## LaRu2Sb2 (Cmme), Pt substituting for Ru (5-fold site), 1 in 12
DFT (LDA) results
remark: doubtful: it includes the strain energy of another functional's geometry
substitution energy E_sub: -1.30 eV

## Ba2MgP2 (barium magnesium phosphide) (Ibam, #72), S_{P} defect, substitution level 1/12
mBEEF results
remark: doubtful: it includes the strain energy of another functional's geometry
substitution energy E_sub: -0.71 eV

## Mg-Y-In compound MgYIn (P31m, #157), Mn_{Mg} defect, substitution level 1/9
PET-OMat-S (machine-learned potential) results
substitution energy E_sub: 1.00 eV

## Zr2Ta2MoC5 (zirconium tantalum molybdenum carbide) (Imm2, #44), B_{C} defect (site 2 of 5), substitution level 1/15
PET-MAD-S 1.6 (machine-learned potential) results
substitution energy E_sub: 0.12 eV

## SrMg2AuGa (I4mm), Ca substituting for Mg, 1 in 10
DFT (r2SCAN) results
substitution energy E_sub: 0.17 eV

## Ag3NO3Se (R3c, #161), Ge_{N} defect, substitution level 1/4
DFT (r2SCAN) results
substitution energy E_sub: -0.12 eV

## YbIr2 (Fd-3m), Lu substituting for Yb, 1 in 8
DFT-PBEsol results
substitution energy E_sub: -0.68 eV

## BaNiSnGe2 (barium nickel tin germanide) (I4mm, #107), Pt_{Ni} defect, substitution level 1/5
DFT-PBEsol results
substitution energy E_sub: -1.00 eV

## TaAt4 (C2/m, #12), Te_{At} defect (site 3 of 3), substitution level 1/24
TM results
remark: doubtful: it includes the strain energy of another functional's geometry
substitution energy E_sub: 0.89 eV

## VPd2Ag (P4/mmm), Cu substituting for Pd, 1 in 16
AM05 results
remark: doubtful: it includes the strain energy of another functional's geometry
substitution energy E_sub: 0.60 eV

## isoferroplatinum (FePt3), Mo_{Pt} defect, substitution level 1/24
DFT (r2SCAN) results
remark: not the ground state; doubtful
substitution energy E_sub: 0.01 eV

## LuAlO3 (lutetium aluminum oxide) (Imma, #74), In_{Al} defect, substitution level 1/8
DFT (LDA) results
remark: doubtful: it includes the strain energy of another functional's geometry
substitution energy E_sub: 5.70 eV

## ordered InP0.5As0.5 (R3m, #160), Si_{P} defect (site 1 of 4), substitution level 1/12
PET-OMAD-S (machine-learned potential) results
substitution energy E_sub: 1.33 eV

## tetragonal PbTiO3 (P4mm, #99), Sb_{Pb} defect, substitution level 1/8
DFT-PBEsol results
substitution energy E_sub: 1.09 eV

## Ca3Sb2S4Te2 (R-3m), P substituting for S (next to 3 Ca and 3 Sb), 1 in 16
DFT (LDA) results
remark: doubtful: it includes the strain energy of another functional's geometry
substitution energy E_sub: 2.09 eV

## MgCd2Hg4Te7 (Cm), Se substituting for Te (next to 3 Cd and 1 Hg), 1 in 21
AM05 results
remark: doubtful: it includes the strain energy of another functional's geometry
substitution energy E_sub: -0.35 eV